- Ag1 Ga1 Sc1 (P$\bar{6}$m2, #187), -0.75% uniaxial strain along [1-100]: DFT-r2SCAN (remark: without LO-TO splitting) top zone-centre optical mode 216 cm^-1
- Ge1 Te4 Zn2 (I$\bar{4}$2m, #121): DFT-PBEsol (remark: without LO-TO splitting) top zone-centre optical mode 220 cm^-1
- orthorhombic CrB, +1.2% shear strain between [100] and [010]: DFT-HSE06 (remark: without LO-TO splitting) top zone-centre optical mode 845 cm^-1
- S1 Se1 Sn1 (I4$_{1}$md, #109): DFT-r2SCAN (remark: without LO-TO splitting) top zone-centre optical mode 304 cm^-1